formula	case	method	remark	momentum-transfer cross section (at 100 eV) [Å²]	momentum-transfer cross section (at 300 eV) [Å²]	momentum-transfer cross section (at 1000 eV) [Å²]	momentum-transfer cross section (at 3000 eV) [Å²]
two-atom system of uncharged Li and Tc in free space	classical trajectories on the repulsive branch of the lowest potential curve found, at the stated c.m. energy	scalar-relativistic LDA	not checked against measurements	1.89	1.01	0.441	0.169
two-atom system of uncharged Nb and Mo in free space	classical trajectories on the repulsive branch of the lowest potential curve found, at the stated c.m. energy	scalar-relativistic MP2	not checked against measurements; less sure, as one determinant describes the pair poorly; far from CCSD(T), as second order isn't enough	4.34	2.97	1.73	0.905